First-principles data

1. L12 MnPd$_{3}$, face: (0 0 1): r²SCAN minimum surface energy among terminations of the (001) plane 1.63 J/m^2, (001) work function for the energetically most favorable termination 4.93 eV
2. Hf-Mn-Ru compound Hf$_{5}$MnRu$_{4}$ (No. 123), face: (0 0 1): r²SCAN minimum surface energy among terminations of the (001) plane 1.68 J/m^2, (001) work function for the energetically most favorable termination 3.63 eV
3. Al$_{2}$SbP (No. 122): r²SCAN+rVV10 minimum surface energy among terminations of the (001) plane 1.188 J/m^2
4. Ca-Sc-Pd compound CaScPd$_{2}$ (No. 123), face: (0 0 1): r²SCAN minimum surface energy among terminations of the (001) plane 0.91 J/m^2, (001) work function for the energetically most favorable termination 3.22 eV
5. Al$_{2}$CS (No. 122): r²SCAN+rVV10 minimum surface energy among terminations of the (001) plane 1.403 J/m^2
6. scandium hafnium nitride (Sc$_{4}$HfN$_{4}$) (No. 166), face: (0 0 1): r²SCAN+rVV10 minimum surface energy among terminations of the (001) plane 1.77 J/m^2, (001) work function for the energetically most favorable termination 4.59 eV
7. Nb$_{4}$AlC$_{3}$ MAX phase, face: (0 0 1): r²SCAN minimum surface energy among terminations of the (001) plane 2.20 J/m^2, (001) work function for the energetically most favorable termination 4.27 eV
8. stannite-type Cu$_{2}$ZnSiTe$_{4}$: r²SCAN+rVV10 minimum surface energy among terminations of the (001) plane 0.407 J/m^2
9. scandium indium nitride (Sc$_{3}$InN$_{2}$) (No. 194), face: (0 0 1): r²SCAN+rVV10 minimum surface energy among terminations of the (001) plane 1.22 J/m^2, (001) work function for the energetically most favorable termination 4.44 eV
10. AgZn2InPo4 (I-42m): r²SCAN+rVV10 minimum surface energy among terminations of the (001) plane 0.361 J/m^2
11. La3Ga5O12 (Ia-3d), face: (0 0 1): GGA-PBEsol minimum surface energy among terminations of the (001) plane 1.041 J/m^2